BaSn₂O₂(OH)₂ (P2₁/m, #11), (001) face, terminated by Sn over Sn and H, from the bulk band edges by HSE -> valence band maximum below the vacuum level 5.60 eV
CuTe₂I (P2₁/c, #14), (102̄) face, terminated by CuI over Te, from the bulk band edges by HSE -> valence band maximum below the vacuum level 6.01 eV
Sr2NbN3 (C2/c), (010) surface, ending in 2 Sr over 2 N, from the bulk band edges by HSE -> valence band maximum below the vacuum level 2.91 eV
CaSn₂O₅ (P1̄, #2), (001) face, terminated by half a plane of Sn over O, from the bulk band edges by HSE -> valence band maximum below the vacuum level 8.10 eV
CaFe₂(P₂O₇)₂ (P1̄, #2), (011̄) face, terminated by 2 O over O, from the bulk band edges by HSE -> valence band maximum below the vacuum level 9.14 eV
SrBr₂ (Pnma, #62), (101) face, terminated by half a plane of Br over Sr, from the bulk band edges by r²SCAN+rVV10 -> valence band maximum below the vacuum level 7.78 eV
SrSn₄Te₅ (Immm, #71), (103) face, terminated by half a plane of SrTe over SnTe, from the bulk band edges by r²SCAN+rVV10 -> valence band maximum below the vacuum level 4.00 eV
BaReH9 (P63/mmc), (11-24) surface, ending in half a plane of H over H, half a plane of H, half a plane of H and BaReH, from the bulk band edges by HSE -> valence band maximum below the vacuum level 7.36 eV
NaLa2IrO6 (P21/c), (001) surface, ending in 1.5 O (out of 2 O) over NaIr, from the bulk band edges by HSE -> valence band maximum below the vacuum level 5.38 eV
Ba₂TeSe₅ (Cm, #8), (001) face, terminated by 2 Se over Ba, from the bulk band edges by r²SCAN+rVV10 -> valence band maximum below the vacuum level 4.64 eV
rock-salt NaH, (210) face, terminated by NaH over NaH, from the bulk band edges by r²SCAN -> valence band maximum below the vacuum level 4.63 eV
Cu₂MgGeSe₄ (I4̄2m, #121), (110) face, terminated by MgGeSe₂ over Se, from the bulk band edges by r²SCAN -> valence band maximum below the vacuum level 5.29 eV
Ba₃Ge₂B₆O₁₆ (P1̄, #2), (010) face, terminated by Ba over O, from the bulk band edges by HSE -> valence band maximum below the vacuum level 6.05 eV
Ca₃Ga₂P₄ (C2/c, #15), (110) face, terminated by Ca over P, from the bulk band edges by r²SCAN -> valence band maximum below the vacuum level 3.32 eV
SrCaSeS (R3m, #160), (213̄4) face, terminated by SrCaSeS over SrCaSeS, from the bulk band edges by HSE -> valence band maximum below the vacuum level 5.11 eV
zinc-blende GaP, (100) face, terminated by half a plane of Ga over P, from the bulk band edges by HSE -> valence band maximum below the vacuum level 5.26 eV; vs measured: ionisation energy = 5.65 eV ((100) face, cleaned and annealed surface, UV photoemission)
Sr₂MnZrO₆ (Fm3̄m, #225), (311) face, terminated by 2 O (out of SrO₃) over Zr, from the bulk band edges by HSE -> valence band maximum below the vacuum level 7.19 eV
NiPtF₆ (R3̄, #148), (0001) face, terminated by half a plane of Ni over 3 F, from the bulk band edges by HSE -> valence band maximum below the vacuum level 11.23 eV
Sr₁₄Sn₃As₁₂ (R3, #146), (101̄1) face, terminated by Sr over As, from the bulk band edges by HSE -> valence band maximum below the vacuum level 3.97 eV
lanarkite-type Pb₂MoO₅, (100) face, terminated by O over Mo, from the bulk band edges by HSE -> valence band maximum below the vacuum level 7.96 eV
BaPdWO₆ (P312, #149), (112̄2) face, terminated by O over 2 O, from the bulk band edges by HSE -> valence band maximum below the vacuum level 7.39 eV
BaTa₂O₆ (Pbam, #55), (110) face, terminated by half a plane of Ba over O, from the bulk band edges by HSE -> valence band maximum below the vacuum level 5.40 eV
elpasolite Cs₂LiLuCl₆, (100) face, terminated by half a plane of Cs₂Cl₂ over LiLuCl₄, from the bulk band edges by HSE -> valence band maximum below the vacuum level 7.01 eV
Rb₂LiGaF₆ (R3̄m, #166), (0001) face, terminated by half a plane of Li over RbF₃, from the bulk band edges by r²SCAN -> valence band maximum below the vacuum level 6.86 eV
β-MoSi₂ (P6₂22, #180), (101̄0) face, terminated by half a plane of Si over Si, from the bulk band edges by HSE -> valence band maximum below the vacuum level 4.36 eV
weberite-type La₃NbO₇ (Pnma, #62), (110) face, terminated by half a plane of O over O, O, 2 O, 2 O, 2 La, La₂Nb₂, 2 La, 2 O, 2 O, O, O, 2 O and O, from the bulk band edges by HSE -> valence band maximum below the vacuum level 6.82 eV
Mg3ZnO4 (Cm), (10-1) surface, ending in Mg2O2 over MgZnO2, from the bulk band edges by r²SCAN -> valence band maximum below the vacuum level 5.62 eV
SrHf(AsO₄)₂ (C2/m, #12), (001) face, terminated by half a plane of Sr over O, from the bulk band edges by HSE -> valence band maximum below the vacuum level 6.18 eV
Ca3MgTe4 (P4/mmm), (001) surface, ending in CaTe over CaTe and CaTe, from the bulk band edges by r²SCAN+rVV10 -> valence band maximum below the vacuum level 4.60 eV
Sc3WO7 (C2221), (110) surface, ending in half a plane of O over 2 O and O, from the bulk band edges by HSE -> valence band maximum below the vacuum level 5.76 eV
Bi(TeO₃)I (P2₁/c, #14), (210) face, terminated by Bi over BiTeO₂, from the bulk band edges by r²SCAN+rVV10 -> valence band maximum below the vacuum level 5.58 eV
Sn2H3CPO3Cl2 (P-1), (001) surface, ending in Cl over Sn, from the bulk band edges by r²SCAN+rVV10 -> valence band maximum below the vacuum level 7.35 eV